{"formula": "InGaZnO4 quenched into the amorphous state at 3 K ps⁻¹", "case": "In atom (neighbours O at 2.13, 2.14, 2.21, 2.23 and 2.30 Å; nearest metal Zn at 2.90 Å; 2.03 Å from the defect) with the most spin in its sphere at an O vacancy (charge +1; the missing O was bonded to 2 In, 1 Ga and 1 Zn; nearest metals Zn at 1.8 Å, In at 2.0 Å, Ga at 2.1 Å, In at 3.1 Å and Ga at 3.6 Å)", "xc": "LAK on r2SCAN geometries", "remark": "not checked against measurements; a learned potential made the glass; it may ionize in a larger cell; the isotropic part lacks core polarization; this form is never the stable one in HSE06", "a_iso(¹¹⁵In) [MHz]": 2452, "¹¹⁵In hyperfine interaction along the principal axis of weakest coupling [MHz]": 2371, "middle eigenvalue of the In-115 hyperfine matrix (ordered by magnitude) [MHz]": 2375, "A_max(¹¹⁵In) (hyperfine principal value of largest magnitude) [MHz]": 2611}